Compound	Space group	System	Functional	Remark	Result
FeGeOSe	Pca21, No. 29	2D form, 1-layer	r²SCAN+rVV10	not the ground state	nearest-neighbor distance averaged over all atoms 2.097 Å; z_max − z_min of the atomic positions 5.609 Å; cell parameter a 5.739 Å; unit cell dimension b 5.768 Å
Au5Ag (10-10)	P-62m, No. 189	thickness t = 4.3 Å	r2SCAN	-	nearest-neighbor distance averaged over all atoms 2.799 Å; z_max − z_min of the slab's atomic positions 2.810 Å; shortest interatomic contact 2.787 Å
VPd (110)	Pnma, No. 62	thickness t = 9.8 Å	PBEsol	doubtful	nearest-neighbor distance averaged over all atoms 2.510 Å; z_max − z_min of the slab's atomic positions 8.971 Å; shortest interatomic contact 2.284 Å
CaRuCoSi2 (100)	I-4m2, No. 119	thickness t = 12.0 Å	r2SCAN	-	nearest-neighbor distance averaged over all atoms 2.444 Å; z_max − z_min of the slab's atomic positions 10.21 Å; shortest interatomic contact 2.241 Å
Li2BaSiTe4 (100)	I-42m, No. 121	thickness t = 15.0 Å	HSE06	-	nearest-neighbor distance averaged over all atoms 2.706 Å; z_max − z_min of the slab's atomic positions 14.47 Å; shortest interatomic contact 2.489 Å
Sb5Se5S2	C2/m	(100) surface, 13.1 Å film	PBEsol	-	nearest-neighbor distance averaged over all atoms 2.611 Å; z_max − z_min of the slab's atomic positions 13.78 Å; shortest interatomic contact 2.465 Å
Co5Ge3	P63/mcm	(10-11) surface, 5.6 Å film	r2SCAN	-	nearest-neighbor distance averaged over all atoms 2.374 Å; z_max − z_min of the slab's atomic positions 4.739 Å; shortest interatomic contact 2.305 Å
PdAuAgIn	I-4m2	(100) surface, 8.3 Å film	r2SCAN	-	nearest-neighbor distance averaged over all atoms 2.806 Å; z_max − z_min of the slab's atomic positions 6.652 Å; shortest interatomic contact 2.768 Å
NbNi (110)	P4/mmm, No. 123	thickness t = 13.4 Å	r2SCAN	-	nearest-neighbor distance averaged over all atoms 2.643 Å; z_max − z_min of the slab's atomic positions 11.57 Å; shortest interatomic contact 2.567 Å
Ta2Mo (10-10)	P-3m1, No. 164	thickness t = 11.9 Å	r2SCAN	-	nearest-neighbor distance averaged over all atoms 2.679 Å; z_max − z_min of the slab's atomic positions 10.26 Å; shortest interatomic contact 2.546 Å
Rh2CuAl8	C2/m	(010) surface, 6.8 Å film	r2SCAN	-	nearest-neighbor distance averaged over all atoms 2.508 Å; z_max − z_min of the slab's atomic positions 4.584 Å; shortest interatomic contact 2.441 Å
PdAuAg (100)	C2, No. 5	thickness t = 9.2 Å	r2SCAN	-	nearest-neighbor distance averaged over all atoms 2.802 Å; z_max − z_min of the slab's atomic positions 7.143 Å; shortest interatomic contact 2.767 Å
MgRuGa (100)	Amm2, No. 38	thickness t = 10.5 Å	r2SCAN	-	nearest-neighbor distance averaged over all atoms 2.585 Å; z_max − z_min of the slab's atomic positions 8.667 Å; shortest interatomic contact 2.490 Å
AuIn3 (100)	Pmmn, No. 59	thickness t = 10.4 Å	r2SCAN	-	nearest-neighbor distance averaged over all atoms 2.825 Å; z_max − z_min of the slab's atomic positions 8.523 Å; shortest interatomic contact 2.742 Å
IrRh2	-	(001)-oriented slab, approximately 11 Å thick, with Ni on the outermost Ir sites	PBEsol	-	nearest-neighbor distance averaged over all atoms 2.588 Å; z_max − z_min of the atomic positions 9.233 Å; distance from a substituted site to the nearest host atom in the film 2.526 Å
SrLaAg2Ge2	P-3m1	(11-20) surface, 4.5 Å film	r2SCAN	-	nearest-neighbor distance averaged over all atoms 2.774 Å; z_max − z_min of the slab's atomic positions 2.681 Å; shortest interatomic contact 2.624 Å